Simulation summary

G₀W₀@r2SCAN predicts that B19 MoPt has a lifetime of electrons at 2 eV by G0W0 of 6.5 fs, an inelastic mean free path of electrons at 2 eV by G0W0 of 2.32 nm, an inelastic mean free path of electrons at 5 eV by G0W0 of 1.4 nm, a lifetime of holes at 2 eV by G0W0 of 7.5 fs and an inelastic mean free path of holes at 2 eV by G0W0 of 3.3 nm.